| Crystal | Space group | Theory | Result |
|---|---|---|---|
| GaPt2SrSi | P4/nmm, tetragonal | DFT (r2SCAN) | imaginary part of the interband dielectric function at 3 eV 5.4; imaginary part of the interband dielectric function at 5 eV 5.1 |
| Ni2PtZn | P4/mmm | DFT (r2SCAN) | imaginary part of the interband dielectric function at 0.5 eV 50; imaginary part of the interband dielectric function at 0.75 eV 48; imaginary part of the interband dielectric function at 1 eV 47; imaginary part of the interband dielectric function at 1.25 eV 32; imaginary part of the interband dielectric function at 1.5 eV 32; imaginary part of the interband dielectric function at 2 eV 21 |
| Al3Au2RhZrHf2 | Amm2, orthorhombic | DFT (r2SCAN) | imaginary part of the interband dielectric function at 0.5 eV 37; imaginary part of the interband dielectric function at 0.75 eV 31; imaginary part of the interband dielectric function at 1 eV 29; imaginary part of the interband dielectric function at 1.25 eV 28; imaginary part of the interband dielectric function at 1.5 eV 29; imaginary part of the interband dielectric function at 2 eV 19 |
| YRh2In2 | P21/m | DFT (r2SCAN) | imaginary part of the interband dielectric function at 0.5 eV 67; imaginary part of the interband dielectric function at 0.75 eV 44; imaginary part of the interband dielectric function at 1 eV 26; imaginary part of the interband dielectric function at 1.25 eV 19; imaginary part of the interband dielectric function at 1.5 eV 22; imaginary part of the interband dielectric function at 2 eV 16 |